orthorhombic ZnNH₂F (#25) by the RPA on parting layers (on PBEsol's orbitals, with r²SCAN+rVV10's spacing and relaxation) => ACFDT-RPA exfoliation energy E_exf 36.0 meV/Å^2
orthorhombic Cu₂BiSbS₄ (#31) by the RPA on parting layers (on PBEsol's orbitals, with r²SCAN+D4's spacing and relaxation) => ACFDT-RPA exfoliation energy E_exf 58.2 meV/Å^2